DD-RSH-CAM gives a ruthenium interstitial defect (Ru_{i}) in B-Ta2O5 in C2/c (remark: a lower state may be missing; this method missed its lab check on levels) a zero-phonon energy for hole capture at a centre of charge +2 of 2.96 eV, a Franck–Condon relaxation energy on hole trapping by the +2 charge state of 1.08 eV, an avg. phonon energy (h⁺ capture at q = +2) of 65 meV, a Huang–Rhys factor (lower bound) for hole capture in the +2 charge state of 16.7, a classical hole capture barrier from the configuration coordinate diagram (initial charge +2) of 0.82 eV and a free-to-bound emission peak (radiative hole capture, initial q = +2) of 1.89 eV.
HSE06-D3(BJ)//r²SCAN+rVV10 predicts that the reaction O-H* + SiH(NMe2)3 → O-SiH(NMe2)2* + HNMe2 (SiH(NMe2)3 = tris(dimethylamino)silane) at a full inhibitor layer of (dimethylamino)trimethylsilane (bound by SiMe3(NMe2) + H* → SiC3H9* + C2H7N; 2.8 per nm²), less one molecule per cell, on amorphous SiO2 surface with an OH density of 4.1 nm⁻² (simulation cell cross-section 1.45 nm²) (remark: not checked against measurements; one patch of a glass that a learned potential made; the by-product is still bonded; the slab has a lower form) has an energy of the byproduct-bound intermediate relative to the separated reactants of 0.02 eV.
LAK on r²SCAN geometries predicts that a Zn atom (bonded to 4 O; 3.39 Å from the defect) at an O vacancy (charge 0; the missing O was bonded to 1 In, 1 Ga and 1 Zn; nearest metals In at 1.4 Å, Ga at 1.4 Å, Zn at 2.6 Å, Zn at 3.4 Å and Zn at 3.5 Å) in low-density amorphous InGaZnO4 (5.24 g/cm³) (remark: such values missed their lab check; a learned potential made the glass; the sign means little, as η is near 1) has a C_Q(⁶⁷Zn) of -23.4 MHz.
r²SCAN + a Boltzmann size-effect model gives hexagonal Ti3AlC2 in P63/mmc ((11-20) surface orientation, [1-100] transport direction, no grain boundaries, purely diffuse surface scattering) (remark: not checked against measurements; its bulk resistivity comes from a calculation that missed its lab check) a film resistivity ρ at t = 5 nm, T = 295 K of 23.2 μΩ-cm, a film resistivity ρ at t = 10 nm, T = 295 K of 18.4 μΩ-cm and a film resistivity ρ at t = 20 nm, T = 295 K of 15.4 μΩ-cm.
rev-vdW-DF2 gives substitutional O at the Si site 3.8 Å below the Co/Si-terminated CoSi2(110) surface (off-site relaxation of O) (remark: this method missed its lab check on pure metals) an E_f(O_Si) referenced to H2O(g) − H2(g) and solid Si of 2.76 eV.
DD-PBE0 on HSE06 geometries gives C on Si's site next to interstitial F in diamond cubic Si in Fd-3m (charge 0, spin 1/2, about Cs symmetry, nucleus: Si with 4 Si at 2.33 to 2.36 Å, 3.47 Å from the atom with the most spin, mean of 2 alike) (remark: this charge is never the stable one; probably depends on the cell's size) a spin density integrated over the atom's Voronoi cell of 0.013 electrons.
LAK on r²SCAN geometries predicts that an In atom (bonded to 7 O; 3.45 Å from the defect) at an O vacancy holding two H (charge +2; as one H on metal and a hydroxyl; the missing O was bonded to 4 In; nearest metals In at 2.1 Å, In at 2.5 Å, In at 2.8 Å, In at 2.9 Å and In at 3.5 Å) in In2O3 in the amorphous state (remark: such values missed their lab check, which had only other elements; a learned potential made the glass) has a QCC C_Q for In-115 of 102 MHz.
r²SCAN+rVV10 gives H2 adsorbed on TiN(111), with a full layer of O in the places of the next N, and H on one O in three (0.93 nm² cell) (remark: not checked against measurements) a molecular adsorption energy (negative if bound) of -0.08 eV.